Formula  Symmetry  System  Theory  Remark  Result
gaseous Zr(iPr)Cl3  -  name: trichloro(isopropyl)zirconium  G0W0@ωB97X-D3(BJ)//ωB97X-D3(BJ)  not checked against measurements  electron binding energy of occupied level 1, numbered downward from the highest with degenerate levels taken together 9.5 eV; electron binding energy of occupied level 2, numbered downward from the highest with degenerate levels taken together 11.8 eV; electron binding energy of occupied level 3, numbered downward from the highest with degenerate levels taken together 12.0 eV; electron binding energy of occupied level 4, numbered downward from the highest with degenerate levels taken together 12.3 eV; electron binding energy of occupied level 5, numbered downward from the highest with degenerate levels taken together 12.5 eV; electron binding energy of occupied level 6, numbered downward from the highest with degenerate levels taken together 12.7 eV
O-covered buckled-dimer Si0.5Ge0.5(100)-p(2×2) (6.5 O per nm², starting from the bare surface)  -  removal of one surface atom as GeO(g), surface unit cell of 1.23 nm²  HSE06//r2SCAN+rVV10  not checked against measurements; a rebuilt layer, which a real surface needn't reach; an upper bound; one random arrangement of the alloy  minimum removal energy over the sites sampled, any ligands coming from the surface 3.73 eV
Ni_6/CoSi2(111) (bare, Si-Co-Si-terminated)  -  lowest-energy geometry found, no chemical reaction with the support  r2SCAN+rVV10  this method missed its lab check; a larger cell may hold a lower, longer shape; rests on an intact structure that is metastable against reacting with the surface; the flat form isn't level  cluster binding energy per atom vs. separated adatoms on the surface (positive = bound) -0.74 eV; energy cost of splitting off one atom as an isolated adatom -0.55 eV; E_f/atom, referenced to the bulk metal -0.16 eV; energy released per atom on forming the adsorbed cluster from free gas-phase atoms (positive if exothermic) 5.01 eV; fragmentation energy, N → 4 + 2 atoms, both fragments adsorbed -0.77 eV; fragmentation energy, N → 3 + 3 atoms, both fragments adsorbed -0.86 eV
a bilayer of GaSe-type Ga2SeTe (Te-Ga-Ga-Se from the bottom) on SnSe2 sliding from AbC AccA to AbC BaaB stacking  -  sites lettered from the bottom, anions in capitals, strained to a common lattice  r2SCAN+rVV10  not checked against measurements; rough, as the gap is nearly or fully closed; the shear stress is rough  peak interlayer shear stress out of AbC AccA stacking 359 MPa
amorphous InGaZnO4 with 6.9 OH per nm²  -  band of the Si-O stretch of OH bonded to Si (mixed with the Si-O stretch of O bonded to Ga and Si; one mode per cell) at the reacting site after the step O-Si(SiCl3)Cl2* + H2O → O-Si(SiCl3)Cl(OH)* + HCl (earlier: Si2Cl6 binds at O-H and loses Cl as HCl; SiCl3 = trichlorosilyl), 1.2 nm² cell  PBEsol  not checked against measurements; one small patch, and a learned potential made the glass; another conformer than in r2SCAN+rVV10; the product may have lower forms; rough, from few k-points  total in-plane IR intensity per cell (both components added) 310 km/mol
cubic SrTiO3 (Pm-3m) with a 3.7% Zr fraction on the Ti sublattice (6.2×10²⁰ cm⁻³)  -  periodic neutral impurities, r2SCAN lattice of the undoped host, spin-orbit coupling neglected  r2SCAN  not checked against measurements; forms that distort the whole host were lower  folding-corrected conduction band slope dE/dk relative to the undoped band's, at the energy one electron per dopant would fill up to 1.01; spectral weight retained by the unfolded CB at the energy that one electron per dopant would fill it to 83 %; Zr character of the CB (at EF for 1 e⁻ per dopant) 0.3 %; projected weight of the undoped conduction band on the atom to be replaced, at the level one electron per dopant would reach 3.6 %
a-In2O3  -  O atom (bonded to 3 In; 3.99 Å from the defect) at an O vacancy holding one H (charge +1; as H on metal; the missing O was bonded to 4 In; nearest metals In at 2.0 Å, In at 2.1 Å, In at 2.2 Å, In at 2.9 Å and In at 3.5 Å)  r2SCAN  not checked against measurements; a learned potential made the glass; without the cell's charged background, about 0.2 eV higher per unit of positive charge; with the core hole its sign may differ  O 1s binding energy shift without final-state effects, relative to the O average in the defect-free film -0.05 eV; ΔEB(O 1s, initial state) with respect to the same site in the defect-free cell -0.06 eV
monoclinic ZrO2  -  silver atom occupying a zirconium lattice site, charge 0, spin 1/2, about C1 symmetry, nucleus: Zr with 7 O at 2.06 to 2.25 Å, 4.76 Å from the atom with the most spin  r2SCAN on HSE06 geometries  a lower, rearranged state exists; the isotropic part lacks core polarization; in a test radical the isotropic part was over 25% off the all-electron value  b(⁹¹Zr) (axial hf coupling, A∥ = a + 2b) -0.69 MHz
the reaction ScCl3* + Si* → ScCl2* + SiCl* on Sc/Si-terminated ScSi(010) (axes c < a < b)  -  -  harmonic transition-state theory on optB88-vdW//rev-vdW-DF2  the same calculation in rev-vdW-DF2 missed its lab check on barriers; close to its periodic image, so may depend on the cell's size  log10 of the forward rate coefficient in s⁻¹ per surface site at 200 °C, for unit coverages of the reactants -14.5; log10 of the forward rate coefficient in s⁻¹ per surface site at 300 °C, for unit coverages of the reactants -9.7; log10 of the forward rate coefficient in s⁻¹ per surface site at 400 °C, for unit coverages of the reactants -6.3
reactant-side complex (gas-phase protolysis, SiCl2(OH)2 + H2O → SiCl(OH)3 + HCl)  -  multiplicity = 1  r2SCAN-D4//ωB97X-D3(BJ)  not checked against measurements  relative enthalpy ΔH at 298 K (isolated reactants taken as zero) -31.5 kJ/mol
amorphous In-Ga-Zn oxide (In:Ga:Zn = 2:3:1)  -  random atom, defect-free  HSE06 ΔSCF on r2SCAN geometries  not checked against measurements; a learned potential made the glass  O 1s ⟨ΔEb⟩ over 64 sites (zero at the mean O binding energy of the film without defects) -0.01 eV; O 1s BE shift vs. the defect-free film's O mean (lowest of 64 sites) -0.83 eV; O 1s chemical shift with respect to the average O 1s binding energy in the defect-free film, highest of 64 sites 0.91 eV; 1σ spread of the O 1s core-level binding-energy shift over 64 sites 0.45 eV; O 1s core-level binding energy shift relative to the O average in the defect-free film, averaged over the 7 sites bonded to 2 Ga and 1 Zn -0.08 eV; O 1s core-level binding energy shift relative to the O average in the defect-free film, averaged over the 3 sites bonded to 2 Ga and 2 Zn 0.35 eV
ZnS  F-43m, No. 216  Ag_i at the 30° S-core Shockley partial, Burgers vector 1/6⟨112⟩, line along ⟨110⟩, glide plane (111), core structure: glide set, unreconstructed, one defect per 15.2 Å of line  HSE06 on r2SCAN geometries  not checked against measurements  stable q (core site, EF − EV = Eg/2) 1 e; equilibrium charge state q in the bulk for EF = E_VBM + Eg/2 1 e; (+1/-1) transition level above the bulk valence band maximum for the defect in bulk material 3.23 eV
amorphous SiOCN network in which 11% of the atoms are hydrogen (simulation cell Si40O40N18C10H14)  -  reaction Si-O + HCl → Si-Cl + H-O of one molecule with one Si-O bond, encounter complex before reaction at one bond chosen for a low-lying saddle point, originally 1.62 Å long, with target Si attached to 3 O and 1 N and departing O to 2 Si at 111° relative to the bond  r2SCAN+rVV10  the glass is a bond-switching model  leaving-group distance d(Si–O_lg) at the attacked Si 1.61 Å; r(Si_attacked–Cl_molecule) 3.44 Å; distance of the transferred hydrogen atom from the molecule's chlorine atom 1.39 Å; leaving O–transferred H separation 4.35 Å
bare Ta(110)  -  ordered monolayer of the alkyne C10H18 (R-C≡CH → RCC* + ½ H2, R = octyl), 3.72 molecules per nm², 2 per cell  optB88-vdW on rev-vdW-DF2 geometries  this kind of calculation missed its lab check; such changes were mostly too negative; noisy by about 0.05 eV  Φ_coated − Φ_uncoated -0.97 eV
m-HfO2  -  titanium–indium complex (Ti(Hf)–In(Hf)), charge 0, spin 1/2, about C1 symmetry, nucleus: Ti with 7 O at 1.89 to 2.27 Å, part of the defect, 2.05 Å from the atom with the most spin  PBEsol on HSE06 geometries  not checked against measurements; a lower, rearranged state exists  nuclear quadrupole coupling constant CQ of ⁴⁷Ti 12.3 MHz
otherwise clean AlAs(001)-c(4×4)β  -  reaction C2H5* → C2H5(g) (desorption of a radical) at a surface As atom, a neighbouring As bears nothing, the dimer is the middle one of its block, 1.28 nm² cell  HSE06-D3(BJ)//r2SCAN+rVV10  not checked against measurements  desorption energy, ΔE_des 1.32 eV
amorphous In-Ga-Zn oxide (In:Ga:Zn = 3:2:1)  -  Ga atom (with a share of the trapped electrons; neighbours O at 1.94, 2.00, 2.05 and 2.10 Å; nearest metal In at 2.64 Å; 1.66 Å from the defect) at an O vacancy with one H 2.9 Å away (charge -1; as H on metal; the missing O was bonded to 1 In, 1 Ga and 2 Zn; the metals nearest to the vacant site are Ga at 1.7 Å, In at 1.9 Å, Zn at 2.2 Å, Zn at 2.3 Å and In at 3.6 Å)  HSE06 ΔSCF on r2SCAN geometries  not checked against measurements; a learned potential made the glass; it may ionize in a larger cell; metals trap two of the electrons, and in HSE06 such forms are almost never as stable as charge +1; without the cell's charged background, about 0.2 eV higher per unit of positive charge  ΔBE(Ga 2p) relative to the Ga mean in the defect-free film 0.08 eV
RuTi  Pm-3m  Ga migration by the vacancy mechanism, on Ti's site, paired with a vacancy of Ti, rich limits set by the pure elements or spontaneous vacancies, ignoring other compounds  RPBE on r2SCAN geometries  the same calculation in r2SCAN missed its lab check; an upper bound; diffusion in real samples may be far faster  activation energy for diffusion including vacancy formation in the ruthenium-rich limit 4.53 eV; activation energy for diffusion including vacancy formation in the titanium-rich limit 6.01 eV
gaseous ZrCl2I  -  name: dichloroiodozirconium  G0W0@ωB97X-D3(BJ)//ωB97X-D3(BJ)  not checked against measurements  electron binding energy of occupied level 7, numbered downward from the highest with degenerate levels taken together 13.5 eV; electron binding energy of occupied level 8, numbered downward from the highest with degenerate levels taken together 21.0 eV; electron binding energy of occupied level 9, numbered downward from the highest with degenerate levels taken together 24.7 eV; electron binding energy of occupied level 10, numbered downward from the highest with degenerate levels taken together 37.9 eV; electron binding energy of occupied level 11, numbered downward from the highest with degenerate levels taken together 38.6 eV
aqueous cleavage of the Si-C bond of Si(OH)3-C6H5 (a cluster model of a low-k film, as made or after a plasma) by HF  -  adduct-free direct pathway, 1 M etchant, 3 added explicit waters  PBE0-D3(BJ)/SMD//B3LYP-D4  this method missed its lab check  free energy of the pre-reaction complex with respect to the isolated reactants at 25 °C 6.6 kJ/mol; free energy ΔG at 25 °C of the first activated complex, for transfer of H, taking the separated reactants as zero 115.3 kJ/mol; Gibbs energy change on forming the intermediate (bond not yet broken) from the isolated reactants at 25 °C 95.5 kJ/mol; Gibbs energy of the second transition state relative to the separated reactants (Si-F forms and Si-C breaks, 25 °C) 124.7 kJ/mol; Gibbs free energy of the product complex relative to the separated reactants at 25 °C -93.3 kJ/mol
corundum (Al2O3)  -  hydrogen–zinc complex (H(i)–Zn(Al)), charge +2, spin 1, about C1 symmetry, nucleus: Al with 6 O at 1.83 to 2.02 Å, 2.0 Å from the atom with the most spin  HSE06  the isotropic part lacks core polarization  isotropic ²⁷Al HFCC -12.6 MHz; b(²⁷Al) = (A∥ − A_iso)/2 -0.48 MHz
diamond-cubic Ge  -  nitrogen-vacancy complex (Vac(Ge)–N(Ge)), at the measured lattice, charge -2, spin 1/2, about Cs symmetry, nucleus: Ge with 3 Ge at 2.48 to 2.53 Å, with the most spin, mean of 2 alike  HSE06  probably depends on the cell's size; sensitive to the k-mesh; the isotropic part lacks core polarization  a_iso(⁷³Ge) -193 MHz; uniaxial part (A∥ − A_iso)/2 of the Ge-73 hyperfine tensor -6.75 MHz
an O vacancy near the interface of SiO2 on Si0.75Ge0.25(001) strained to Si  -  4.2 Å into the amorphous SiO2 from interface 1, at a site bonded to 2 Si  r2SCAN  one site in one model; shallow levels aren't counted  stable charge state across the Si0.75Ge0.25 band gap 0.00 e
additional C atom in a-Ru80P20  -  in one cell, at the highest saddle of the easiest endless path, with nearby atoms Ru 1.87, Ru 1.91, Ru 2.09, Ru 2.16, Ru 2.26, Ru 2.36 Å away, without zero-point energy  r2SCAN  not checked against measurements; for H in metallic glasses such barriers are mostly above the measured ones; a learned potential made the glass  Ea,perm per atom (diamond reference) 1.86 eV; Ea,diff 1.49 eV
one F atom on free-standing graphene with a divacancy rebuilt as three pentagons and three heptagons  -  -  transition-state theory on r2SCAN+rVV10  not checked against measurements; bonds of the sheet break open; the atom probably desorbs more easily than it passes; rough, by a factor of ten or more; no tunnelling  decimal logarithm of the 25 °C crossing rate in s⁻¹ over the through-sheet barrier from the as-landed state -60.4; log₁₀ of the TST pre-exponential factor in s⁻¹ for through-sheet crossing from the landing site, 25 °C 12.1; decimal logarithm of the 400 °C crossing rate in s⁻¹ over the through-sheet barrier from the as-landed state -19.8; log₁₀ of the TST pre-exponential factor in s⁻¹ for through-sheet crossing from the landing site, 400 °C 12.3
Al-N bond breaking by F⁻(aq) in AlN modeled as an Al(OH)F(H2O)-NHAl(OH)2(H2O) cluster  -  with 3 extra explicit water molecules and 1 M etchant, route where the new group first attaches to the metal  LC-ωPBE-D3(BJ)/SMD//B3LYP-D4  this method missed its lab check; includes the metal's uptake of water; the metal may hold too few waters; forms with a further bridge, which can be much lower, were left out  free energy of the pre-reaction complex with respect to the isolated reactants at 25 °C 1.5 kJ/mol; G(TS1) − G(separated reactants) for Al–F bond formation with H transfer at 25 °C 14.4 kJ/mol; ΔG(INT) relative to isolated reactants (bond unbroken, new metal-bound group other than H₂O, T = 25 °C) -20.8 kJ/mol; relative free energy of TS2 at 25 °C (Al-N cleavage, separated reactants taken as zero) 28.2 kJ/mol; Gibbs free energy of the product complex relative to the separated reactants at 25 °C -60.3 kJ/mol
Al(CH3)F on aluminum-terminated D0₂₃-structured ZrAl3(110)  -  -  rev-vdW-DF2  -  net charge of the adsorbed species by Bader analysis -0.54 e; work function change upon adsorption at one adsorbate per 1.47 nm² 0.06 eV; highest-frequency harmonic mode of the adsorbate 3009 cm^-1
thermal MoSi2 ALD on Si-terminated hexagonal MoSi2(10-11) using a MoCl5/SiH2I2 pulse sequence  -  doses: 10 Pa for 2 s then 100 Pa for 10 s, with 5 s purges  a mean-field microkinetic model on r2SCAN+rVV10//rev-vdW-DF2 (worse than guessing on published processes)  this model missed its lab check; some by-products' volatility is assumed; saturation is unsure, as dense layers rebuild the surface; etching; that may be false, as this functional puts deposition too far uphill; the amount may depend on the film's assumed reach  net number of Mo atoms deposited per unit area per cycle at 400 °C -5.0 atoms/nm²; net number of Si atoms deposited per unit area per cycle at 400 °C -10 atoms/nm²
cubic Y2O3  Ia-3, No. 206  silicon–aluminum complex (Si(Y)–Al(Y)), lowest-energy configuration for each charge state  r2SCAN  not checked against measurements  min eig(Pij), elastic dipole tensor, q = +1, EF − E_VBM = 0 (positive for expansion) -30.7 eV; middle principal elastic dipole moment at charge +1, Fermi level at VBM (sign convention: positive expands the crystal) -26.5 eV; highest elastic dipole principal value for the defect with charge +1, Fermi level at the top of the valence band (expansion positive) -15.2 eV
wet-chemical oxidation of the Si-Si bond in the silicon model cluster SiH3-SiH3 by aqueous HO2⁻  -  stepwise oxidative pathway, 1 M etchant, 4 added explicit waters  r2SCAN-D4/SMD//B3LYP-D4  this method missed its lab check  free energy of activation ΔG_act (25 °C, max. rise from reactants or any prior minimum) 32.3 kJ/mol; log₁₀(k_TST/s⁻¹) per bond (25 °C, [etchant] = 1 M) 7.1
amorphous 1:3:2 indium-gallium-zinc oxide  -  O atom (neighbours Ga at 1.90 Å (which has 4 O), Zn at 2.10 Å (4 O), In at 2.22 Å (5 O), In at 2.26 Å (6 O); 2.76 Å from the defect) at an O vacancy (charge +2; the missing O was bonded to 2 In, 1 Ga and 1 Zn; nearest metals Zn at 2.2 Å, In at 2.3 Å, In at 2.3 Å, Ga at 2.9 Å and Ga at 3.2 Å)  r2SCAN  not checked against measurements; a learned potential made the glass; without the cell's charged background, about 0.2 eV higher per unit of positive charge; with the core hole its sign may differ  O 1s binding energy shift without final-state effects, relative to the O average in the defect-free film 0.38 eV; ΔEB(O 1s, initial state) with respect to the same site in the defect-free cell 0.61 eV
antiparallel bilayer of Bi2Te3 in AbCaB CbAcB stacking  -  stacking listed bottom to top, anions in uppercase  rev-vdW-DF2  not checked against measurements  electrostatic potential of the top vacuum region relative to the bottom one 59.5 mV; ω_shear (rigid layers) 11.6 cm^-1; interlayer breathing frequency ωLB in the rigid-layer model 18.6 cm^-1; change in average atomic-site electrostatic potential from the bottom layer to the top layer 56.0 mV